At the DFT (r2SCAN) level, alpha-CdCrO₄ shows an rms displacement u_rms of Cd along [100] at T = 298 K of 0.104 Å, a √⟨u_b²⟩ of Cd at 298 K of 0.110 Å, an rms thermal displacement of Cd atoms parallel to c at 298 K of 0.090 Å, an rms displacement u_rms of Cr along [100] at T = 298 K of 0.080 Å, a √⟨u_b²⟩ of Cr at 298 K of 0.092 Å and an rms thermal displacement of Cr atoms parallel to c at 298 K of 0.098 Å.